monoclinic In<sub>2</sub>Ga<sub>4</sub>PAs<sub>5</sub> (Cm) by r²SCAN0 -> computed widest DOS gap near the Fermi level E<sub>F</sub> 1.815 eV, computed electronic gap between occupied and empty levels 1.815 eV
orthorhombic Ta<sub>6</sub>NbWC<sub>8</sub> (Immm), neutral tantalum vacancy defect (site 1 of 3), 32 atoms per supercell, pure elements as reference by DFT (r2SCAN) (remark: doubtful) -> formation energy E<sub>f</sub> 3.6 eV